First-principles data

compound & symmetry & case & functional & remark & result & experiment \\
\hline
orthorhombic Pb₅C₄Ge & #44 & - & TPSS & - & energy of formation 1.25 eV/atom & - \\
tetragonal PZT 50/50 (Pb₂ZrTiO₆) & #99 & - & GW (G0W0 from PBEsol) & - & calculated smallest direct gap 3.667 eV & - \\
trigonal Sn₃SSe₅ & #156 & ε_[0001] = -1.5%, uniaxial & LDA & doubtful: the gap is so narrow that the bands may be inverted & mean electron mass 0.25 m_e & - \\
monoclinic Li₂Pt₇Pd₇ & #5 & under biaxial strain of +1.5% in the (001) plane, other dimensions fixed & PBEsol & - & density of states within about 0.4 eV of the Fermi level 1.064 states/eV per atom; mean in-plane stress, positive in tension 6.840 GPa & - \\
orthorhombic Ti₂CN & #59 & ε_[010] = +0.8%, uniaxial & GFN1-xTB (tight binding) & - & volume 9.6 Å³/atom & - \\
ZrSi3O8 & P3 & +1.6% uniaxial strain along [0001] & r²SCAN & - & volume 18.5 Å³/atom & - \\
Janus SnSSe & - & - & PBE+D3(BJ) & - & volume 23.9 Å³/atom & - \\
monoclinic Hf₂TiMoSi₄ & #6 & +2% (001) biaxial strain & r²SCAN & - & density of states within about 0.2 eV of the Fermi level 0.515 states/eV per atom; mean in-plane stress, positive in tension 5.496 GPa & - \\
ZnHfF6 & Fm-3m & - & PBE & - & calculated smallest direct gap 6.638 eV & - \\
GaAl5PSb4As & Pm & +1.5% biaxial strain in the (100) plane & PBE & - & volume 27.8 Å³/atom & - \\
monoclinic silicon (Si) & #12 & -0.8% (001) biaxial strain & r2SCANh & - & calculated smallest direct gap 1.256 eV & unstrained Si (Fd-3m): smallest direct gap 3.5 eV (approximate value) \\
hexagonal KMo₃S₃ & #176 & - & CHGNet 0.3.0 (machine-learned potential) & - & volume 22.0 Å³/atom & - \\